monoclinic (P21/c) ZrO2 with Sr on 3.12% of the cation sites and compensating vacancies on 1.56% of the O sites, clamped to the polar phase's (111) plane at +2% biaxial strain, in its own lowest orientation, one quasi-random Zr31SrO63 cell; r²SCAN+rVV10; cell volume divided by the number of cation sites: 34.20 Å3; (σ_xx + σ_yy)/2 with z along the plane normal, tensile positive: -1.7 GPa
Pca2₁ Hf0.5Zr0.5O2 with an uncompensated oxygen-vacancy concentration of 1.56% of the O sublattice, (001) film, -2% biaxial strain, Hf16Zr16O63 SQS cell, homogeneous polarization switching via the tetragonal phase; r²SCAN+rVV10; V‡ per cation site: 32.60 Å3; calculated E_g (at the transition state): 1.7 eV